Calculated properties

Q: What does rev-vdW-DF2 give for V₆Pd₂CuAu (space group Amm2) (under uniaxial strain of -3% in the [001] direction)?
A: The density of states within about 0.2 eV of the Fermi level is 0.872 states/eV per atom, the energy relative to the unstrained cell is 3.431 meV/atom and the uniaxial stress, positive in tension is -2.606 GPa.